{"formula": "SiBi4Se7", "sg": "P-3m1", "xc": "PBE0-1/3+SOC", "calculated min. direct gap [eV]": 0.920}
{"formula": "PtPdSe2O6", "sg": "P-1, no. 2", "case": "-3% [001] uniaxial strain, lateral dimensions fixed", "xc": "rev-vdW-DF2", "direction-averaged hole mass mh (harmonic mean) [m₀]": 1.823, "strain energy Es [meV/atom]": 3.890, "uniaxial tensile stress (negative in compression) [GPa]": -2.434}
{"formula": "Sr2PdH4", "sg": "I4/mmm", "case": "on the lattice of Ca2PdH4", "xc": "SOGGA11", "elastic stiffness coefficient c33 [GPa]": 96.03, "elastic stiffness coefficient c44 [GPa]": 31.52, "ν_VRH": 0.291, "longitudinal sound velocity vl (polycrystalline) [km/s]": 4.552, "transverse elastic wave velocity in the polycrystal [km/s]": 2.471, "θD^el [K]": 348.5}
{"formula": "AlCoNiCu intermetallic", "sg": "Pmmm, no. 47", "xc": "DFT-HSE06", "remark": "doubtful", "G_Hill [GPa]": 53.58, "Young's modulus (Voigt–Reuss–Hill average) [GPa]": 142.7, "ν_VRH": 0.332, "longitudinal sound velocity vl (polycrystalline) [km/s]": 5.430, "transverse elastic wave velocity in the polycrystal [km/s]": 2.727, "θD^el [K]": 397.8}
{"formula": "SnGeSi6", "sg": "I-4, no. 82", "case": "+1.2% biaxial strain parallel to (100)", "xc": "TASK", "average electron effective mass [m₀]": 0.27}
{"formula": "ScZn3AlO6", "sg": "R3m", "xc": "DFT-PBEsol", "volume [Å³/atom]": 11}
{"formula": "V2Al intermetallic", "sg": "I4/mmm, no. 139", "xc": "HSEsol", "remark": "without LO-TO splitting", "top zone-centre optical mode [cm⁻¹]": 363}
{"formula": "Cu2MgSiS2Se2", "sg": "C2, no. 5", "xc": "DFT-PBEsol", "a [angstrom]": 11.73, "cell parameter along the b axis [angstrom]": 5.515, "lattice parameter c [angstrom]": 5.530, "crystal density [g/cm3]": 4.194, "mean nearest-neighbour distance [angstrom]": 2.256, "angle between the a and c axes of the conventional cell [°]": 117.3}
{"formula": "CdGa7", "sg": "Fm-3m", "xc": "MACE-MPA-0 (machine-learned potential)", "remark": "without LO-TO splitting", "top zone-centre optical mode [cm⁻¹]": 140}
{"formula": "CdLaAu2Zn2 intermetallic", "sg": "P-3m1, no. 164", "case": "uniaxial strain ∥ [11-20]: +1.5%", "xc": "DFT-HSE06", "calculated band gap [eV]": 0.0}
{"formula": "ScW5 intermetallic", "sg": "C2/m, no. 12", "xc": "DFT-HSE06", "calculated band gap [eV]": 0.0}
{"formula": "lithium zinc orthosilicate", "sg": "C2/m, no. 12", "xc": "rigid-ion Morse (force field)", "remark": "without LO-TO splitting", "top zone-centre optical mode [cm⁻¹]": 843}